With LC-ωPBE-D3(BJ)/SMD//B3LYP-D4, we obtain for cleavage of the Si-C bond in SiF3-CH2F by aqueous F⁻, a cluster model for as-deposited and plasma-treated low-k dielectrics (3 extra explicit H2O, [etchant] = 1 M, associative alternative to the lowest pathway found) (remark: this method missed its lab check; rough, as a constrained structure stands in for a saddle) a Δ‡G at 25 °C (greatest increase from the reactants or any preceding local minimum) of 124.2 kJ/mol.

With DFT-r2SCAN, we obtain for an O atom (bonded to 4 In; to 3 In without the defect; 3.15 Å from the defect) at an O vacancy (charge +2; the missing O was bonded to 3 In; nearest metals In at 2.3 Å, In at 2.4 Å, In at 2.8 Å, In at 3.6 Å and In at 3.6 Å) in amorphous In-Ga-Zn oxide (In:Ga:Zn = 4:1:1) (remark: not checked against measurements; a learned potential made the glass; includes a lasting rearrangement of the glass; without the cell's charged background, about 0.2 eV higher per unit of positive charge; with the core hole its sign may differ) an initial-state O 1s core-level shift (CLS) from the mean O binding energy in the defect-free film of -0.17 eV and an initial-state O 1s core-level binding energy shift relative to the same atom in the defect-free structure of 0.40 eV.

With DD-r²SCAN, we obtain for the iron-indium pair (Fe_Ga–In_Ga) in hexagonal GaN (spin state with total moment 5 μB for defect charge 0 and 4 μB for defect charge -1, metastable form of the defect at charge -1) a charge-state transition level (−/0) referenced to the VBM of 3.09 eV and a charge-state transition level (−/0) under the CBM of 0.60 eV.

Calculations on gaseous WCl5(thf)⁺ (singlet, cation of: pentachloro(tetrahydrofuran)tungsten) with ωB97X-D3(BJ) yield a Hirshfeld partial charge on tungsten of 0.63 e, a least positive Hirshfeld partial charge among the chlorine atoms of -0.01 e, a most positive Hirshfeld charge on a single Cl atom of 0.07 e and a Hirshfeld charge on the THF ligand of 0.38 e.

Calculations on F on O's site next to Sr on Zr's site in monoclinic ZrO2 in P21/c (charge 0, spin 1/2, on the O site with 3 Zr at a mean 2.09 Å, about C1 symmetry, nucleus: Zr with 7 O at 2.05 to 2.25 Å, 3.12 Å from the atom with the most spin) with DFT-HSE06 (remark: this charge is never the stable one; the isotropic part is numerically unsure by about 3 MHz; the isotropic part lacks core polarization) yield a ⁹¹Zr principal hyperfine coupling constant of smallest magnitude of 4.00 MHz, an intermediate-magnitude principal value of the ⁹¹Zr hyperfine tensor of 4.05 MHz and a zirconium-91 principal hyperfine coupling (largest in magnitude) of 4.52 MHz.

Calculations on the reaction SiH2Cl2* → SiHCl2* + H* on Si-terminated MnP-type RhSi(011) (axes b < a < c) precovered with 4.4 CH2CHCH2 per nm² (simulation cell of 1.58 nm² in the surface plane) with harmonic transition-state theory on r²SCAN+rVV10//rev-vdW-DF2 (remark: the same calculation in rev-vdW-DF2 missed its lab check on clean surfaces' barriers; the layer rearranges into a higher form than its reference, and a lower one may exist; DFT didn't follow the whole path) yield a log10(kf/s⁻¹) at 200 °C of -0.3, a log10(kf/s⁻¹) at 300 °C of 1.8, a log10(kf/s⁻¹) at 400 °C of 3.2, a log10 of the reverse rate constant in s⁻¹ at 300 °C, per site at unit coverages of -2.8 and a log10 of the probability of reaction per impinging gas molecule at 300 °C, provided the layer does not block it of -10.9.

Calculations on the reaction PH3(g) → PH2* + H* (dissociative adsorption; PH2 goes to the In atom and H to the As atom) at two bonded surface atoms (bare In and bare As) on clean GaAs(110) (1.35 nm² cell) with r²SCAN+rVV10 (remark: not checked against measurements) yield an E_rxn (product vs. separated reactants) of -0.48 eV.

Calculations on an ordered alloy with Bi substituting for 1 of 8 P atoms in InP in No. 216 (In8P7Bi (F-43m), uncharged cell, pure shear stress on (111) along [11-2], other stresses zero) with DFT-r2SCAN yield a relative volume change at 21% shear strain of -1.5 %, a relative volume change at 22.8% shear strain of -1.8 %, a relative volume change at 24.5% shear strain of -2.2 %, a relative volume change at 26.2% shear strain of -2.6 %, a relative volume change at 28% shear strain of -3.2 % and a relative volume change at 31.5% shear strain of -4.4 %.